Simulation summary

At the at 0 K, r2SCAN level, Bi₃Na₂KF₁₂ [P3, #143] shows a largest component of the clamped Pockels tensor of 26.48 pm/V, a constant-strain EO figure of merit n³r in the most favorable direction of 133.3 pm/V and a maximum clamped EO figure of merit n³r/ε_r (ε_r in the field direction) of 2.28 pm/V. At the at 0 K, r2SCAN level, CsBO₃H₂ [P4bm, #100] shows a largest component of the clamped Pockels tensor of 0.99 pm/V, a constant-strain EO figure of merit n³r in the most favorable direction of 3.7 pm/V and a maximum clamped EO figure of merit n³r/ε_r (ε_r in the field direction) of 0.66 pm/V. According to at 0 K, r2SCAN, Bi₂YLuO₆ [R3, #146] has a largest component of the clamped Pockels tensor of 19.04 pm/V, a highest clamped EO figure of merit n³r of 208.7 pm/V and a maximum clamped EO figure of merit n³r/ε_r (ε_r in the field direction) of 8.52 pm/V. According to at 0 K, r2SCAN, NaHS [R3m] has a largest component of the clamped Pockels tensor of 3.11 pm/V, a highest clamped EO figure of merit n³r of 17.3 pm/V and a clamped n³r/ε in the optimal direction (ε parallel to the applied field) of 2.57 pm/V. According to at 0 K, r2SCAN, KTi3TaO9 [Pmn21] has a largest component of the clamped Pockels tensor of 30.14 pm/V, a constant-strain EO figure of merit n³r in the most favorable direction of 291.1 pm/V and a maximum clamped EO figure of merit n³r/ε_r (ε_r in the field direction) of 5.68 pm/V. At the at 0 K, r2SCAN+rVV10 level, VNa₃Se₃S [R3c, #161] shows a largest component of the clamped Pockels tensor of 12.70 pm/V, a highest clamped EO figure of merit n³r of 189.0 pm/V and a clamped n³r/ε in the optimal direction (ε parallel to the applied field) of 17.84 pm/V. According to at 0 K, r2SCAN+rVV10, YAl2AsSe6 [P1] has a largest component of the clamped Pockels tensor of 21.31 pm/V, a constant-strain EO figure of merit n³r in the most favorable direction of 434.7 pm/V and a maximum clamped EO figure of merit n³r/ε_r (ε_r in the field direction) of 25.96 pm/V. At the at 0 K, r2SCAN level, W₃O₁₂B₂ [Cm, #8] shows a largest component of the clamped Pockels tensor of 22.71 pm/V, a highest clamped EO figure of merit n³r of 164.3 pm/V and a clamped n³r/ε in the optimal direction (ε parallel to the applied field) of 15.94 pm/V. At the at 0 K, the Pockels tensor level, TiCaOF₄ [P2₁/c, #14] shows a largest component of the clamped Pockels tensor of 0.00 pm/V, a clamped n³r/ε in the optimal direction (ε parallel to the applied field) of 0.00 pm/V and a highest clamped EO figure of merit n³r of 0.00 pm/V. According to at 0 K, r2SCAN, LiMoO₆P [P1, #1] has a largest component of the clamped Pockels tensor of 7.95 pm/V, a constant-strain EO figure of merit n³r in the most favorable direction of 43.2 pm/V and a maximum clamped EO figure of merit n³r/ε_r (ε_r in the field direction) of 6.64 pm/V. According to at 0 K, LDA, BiSrNaF₆ [P3, #143] has a largest component of the clamped Pockels tensor of 1.51 pm/V, a highest clamped EO figure of merit n³r of 7.9 pm/V and a maximum clamped EO figure of merit n³r/ε_r (ε_r in the field direction) of 0.25 pm/V. At the at 0 K, PBEsol level, NbSbO4 [Pna21] shows a largest component of the clamped Pockels tensor of 12.81 pm/V, a highest clamped EO figure of merit n³r of 206.3 pm/V and a maximum clamped EO figure of merit n³r/ε_r (ε_r in the field direction) of 2.37 pm/V. According to at 0 K, r2SCAN, LiAlTe2 [I-42d] has a largest component of the clamped Pockels tensor of 2.54 pm/V, a constant-strain EO figure of merit n³r in the most favorable direction of 33.3 pm/V and a maximum clamped EO figure of merit n³r/ε_r (ε_r in the field direction) of 4.35 pm/V. According to at 0 K, r2SCAN, rubidium tantalate [R3m, #160] has a largest component of the clamped Pockels tensor of 46.80 pm/V, a constant-strain EO figure of merit n³r in the most favorable direction of 485.3 pm/V and a maximum clamped EO figure of merit n³r/ε_r (ε_r in the field direction) of 10.79 pm/V. At the at 0 K, r2SCAN level, CaCdB8O14 [Pm] shows a largest component of the clamped Pockels tensor of 2.87 pm/V, a constant-strain EO figure of merit n³r in the most favorable direction of 16.3 pm/V and a maximum clamped EO figure of merit n³r/ε_r (ε_r in the field direction) of 1.37 pm/V. According to at 0 K, r2SCAN, α-barium pentafluoroaluminate has a largest component of the clamped Pockels tensor of 0.70 pm/V, a constant-strain EO figure of merit n³r in the most favorable direction of 2.3 pm/V and a maximum clamped EO figure of merit n³r/ε_r (ε_r in the field direction) of 0.28 pm/V.